Computed values

Compound & System & Theory & Result \\
\hline
N2 adsorbed on Ir(111) precovered with 1.9 hfac per nm² & 1.61 nm² cell, hfac: hexafluoroacetylacetonate & rev-vdW-DF2 & q_Bader(ads) -0.12 e; adsorption-induced work function shift Δφ -0.04 eV; highest adsorbate normal-mode frequency (harmonic approximation) 2176 cm-1 \\
Ru(CH3C(CH)C(CH2)CH3)(CO)3/RuAl(110) (Al/Ru-terminated) & - & rev-vdW-DF2 & q_Bader(ads) -1.95 e; adsorption-induced work function shift Δφ for a surface area of 1.77 nm² per adsorbate -0.02 eV; highest adsorbate normal-mode frequency (harmonic approximation) 3064 cm-1 \\